Relaxed structures from a DFT study of SiI2 adsorbed on Si-terminated HfSi(210) (axes b < c < a)

They can include metastable forms and reference structures, such as a clean host or a free molecule. Learned potentials proposed many of the starting structures, and made any amorphous part.

A slab (Hf24I2Si25), relaxed in rev-vdW-DF2 with the first 20 atoms held:
51
Lattice="11.48 0 0 -4.7718 9.3161 0 0 0 22.5" pbc="T T F"
Si 0.788 1.233 6
Si 4.815 4.577 6
Si -1.598 5.891 6
Si 2.429 9.235 6
Hf 9.566 1.217 6.156
Hf 3.223 2.393 6.156
Hf 7.18 5.875 6.156
Hf 0.837 7.051 6.156
Hf 6.514 2.595 6.669
Hf 0.172 3.771 6.669
Hf 4.129 7.253 6.669
Hf -2.214 8.428 6.669
Si 4.923 0.411 6.825
Si 8.95 3.754 6.825
Si 2.537 5.069 6.825
Si 6.564 8.412 6.825
Si 2.329 3.303 8.543
Si 7.395 4.618 8.543
Si -0.057 7.961 8.543
Si 5.009 9.276 8.543
Hf 4.686 4.621 8.749
Hf 0.737 1.111 8.762
Hf -1.648 5.768 8.758
Hf 2.304 9.275 8.755
Hf 4.034 1.339 9.237
Hf 9.174 2.483 9.241
Hf 1.644 5.994 9.226
Hf 6.796 7.139 9.254
Si -2.309 8.421 9.347
Si 6.45 2.534 9.354
Si 0.065 3.764 9.387
Si 4.074 7.182 9.39
Hf 2.24 3.322 11.185
Hf 7.391 4.535 11.19
Hf -0.141 8.042 11.169
Hf 5.006 9.201 11.188
Si -0.15 2.078 11.348
Si 4.957 3.337 11.327
Si -2.516 6.741 11.349
Si 2.601 8.039 11.335
Hf 1.608 0.092 11.628
Hf 6.738 1.264 11.626
Hf -0.789 4.746 11.77
Hf 4.367 5.914 11.777
Si 1.564 5.985 11.924
Si 4.006 1.207 12.049
Si 9.043 2.521 12.044
Si 6.691 7.215 12.064
Si 1.991 4.337 13.593
I -0.497 4.653 14.729
I 4.074 5.774 14.71

A slab (Hf24I2Si25), relaxed in rev-vdW-DF2 with the first 20 atoms held:
51
Lattice="11.48 0 0 -4.7718 9.3161 0 0 0 22.5" pbc="T T F"
Si 0.788 1.233 6
Si 4.815 4.577 6
Si -1.598 5.891 6
Si 2.429 9.235 6
Hf 9.566 1.217 6.156
Hf 3.223 2.393 6.156
Hf 7.18 5.875 6.156
Hf 0.837 7.051 6.156
Hf 6.514 2.595 6.669
Hf 0.172 3.771 6.669
Hf 4.129 7.253 6.669
Hf -2.214 8.428 6.669
Si 4.923 0.411 6.825
Si 8.95 3.754 6.825
Si 2.537 5.069 6.825
Si 6.564 8.412 6.825
Si 2.329 3.303 8.543
Si 7.395 4.618 8.543
Si -0.057 7.961 8.543
Si 5.009 9.276 8.543
Hf 0.739 1.111 8.754
Hf 4.691 4.612 8.763
Hf -1.651 5.774 8.751
Hf 2.306 9.281 8.76
Hf 4.034 1.346 9.242
Hf 9.173 2.488 9.243
Hf 1.633 5.993 9.205
Hf 6.793 7.136 9.244
Si 0.068 3.764 9.339
Si -2.313 8.423 9.347
Si 6.453 2.529 9.407
Si 4.069 7.173 9.395
Hf 2.241 3.36 11.174
Hf 7.366 4.553 11.193
Hf -0.158 8.01 11.175
Hf 4.985 9.197 11.203
Si -0.146 2.106 11.321
Si -2.526 6.75 11.334
Si 2.527 7.966 11.25
Si 4.952 3.337 11.373
Hf 1.581 0.1 11.626
Hf -0.801 4.758 11.613
Hf 6.75 1.222 11.776
Hf 4.353 5.919 11.759
Si 3.952 1.222 12.044
Si 9.05 2.594 12.024
Si 1.562 5.881 12.006
Si 6.696 7.198 12.038
Si 4.235 8.744 13.639
I 6.759 0.511 14.64
I 4.061 6.269 14.688

A slab (Hf24I2Si25), relaxed in rev-vdW-DF2 with the first 20 atoms held:
51
Lattice="11.48 0 0 -4.7718 9.3161 0 0 0 22.5" pbc="T T F"
Si 0.788 1.233 6
Si 4.815 4.577 6
Si -1.598 5.891 6
Si 2.429 9.235 6
Hf 9.566 1.217 6.156
Hf 3.223 2.393 6.156
Hf 7.18 5.875 6.156
Hf 0.837 7.051 6.156
Hf 6.514 2.595 6.669
Hf 0.172 3.771 6.669
Hf 4.129 7.253 6.669
Hf -2.214 8.428 6.669
Si 4.923 0.411 6.825
Si 8.95 3.754 6.825
Si 2.537 5.069 6.825
Si 6.564 8.412 6.825
Si 2.329 3.303 8.543
Si 7.395 4.618 8.543
Si -0.057 7.961 8.543
Si 5.009 9.276 8.543
Hf 4.687 4.613 8.75
Hf 2.297 9.273 8.746
Hf 0.738 1.105 8.774
Hf -1.654 5.773 8.762
Hf 4.027 1.343 9.235
Hf 9.188 2.486 9.22
Hf 1.644 6.006 9.236
Hf 6.802 7.14 9.246
Si 6.454 2.526 9.344
Si 0.079 3.785 9.363
Si 4.073 7.18 9.353
Si -2.304 8.423 9.388
Si -0.119 2.1 11.231
Hf 2.261 3.344 11.177
Hf 7.372 4.531 11.178
Hf -0.127 7.993 11.187
Hf 5.001 9.197 11.241
Si 4.962 3.33 11.349
Si 2.578 7.984 11.327
Si -2.512 6.721 11.363
Hf 6.729 1.236 11.607
Hf 4.365 5.906 11.627
Hf 1.604 0.101 11.756
Hf -0.77 4.704 11.767
Si 4.027 1.21 12.037
Si 9.003 2.543 11.953
Si 6.668 7.149 12.03
Si 1.629 5.88 12.056
Si 10.718 0.844 13.596
I -0.405 3.465 14.524
I 1.589 0.055 14.693

A slab (Hf24I2Si25), relaxed in rev-vdW-DF2 with the first 20 atoms held:
51
Lattice="11.48 0 0 -4.7718 9.3161 0 0 0 22.5" pbc="T T F"
Si 0.788 1.233 6
Si 4.815 4.577 6
Si -1.598 5.891 6
Si 2.429 9.235 6
Hf 9.566 1.217 6.156
Hf 3.223 2.393 6.156
Hf 7.18 5.875 6.156
Hf 0.837 7.051 6.156
Hf 6.514 2.595 6.669
Hf 0.172 3.771 6.669
Hf 4.129 7.253 6.669
Hf -2.214 8.428 6.669
Si 4.923 0.411 6.825
Si 8.95 3.754 6.825
Si 2.537 5.069 6.825
Si 6.564 8.412 6.825
Si 2.329 3.303 8.543
Si 7.395 4.618 8.543
Si -0.057 7.961 8.543
Si 5.009 9.276 8.543
Hf 0.746 1.103 8.755
Hf 4.684 4.614 8.755
Hf -1.645 5.762 8.764
Hf 2.304 9.268 8.75
Hf 9.185 2.487 9.244
Hf 1.641 6.01 9.231
Hf 6.796 7.143 9.247
Hf 4.022 1.338 9.258
Si 6.455 2.52 9.348
Si 0.082 3.76 9.352
Si 4.071 7.179 9.368
Si -2.308 8.415 9.388
Hf 2.238 3.361 11.197
Hf 7.388 4.518 11.187
Hf -0.124 7.949 11.174
Hf 5.005 9.181 11.185
Si -0.138 2.063 11.3
Si 4.981 3.303 11.3
Si 2.584 7.973 11.339
Si -2.529 6.726 11.354
Hf 6.805 1.246 11.614
Hf -0.782 4.748 11.637
Hf 4.362 5.877 11.648
Hf 1.601 0.076 11.772
Si 4.125 1.113 12.047
Si 9.085 2.541 12.069
Si 1.607 5.875 12.054
Si 6.653 7.173 12.053
Si 2.855 2.549 13.595
I 1.495 0.497 14.689
I 4.485 3.184 15.412
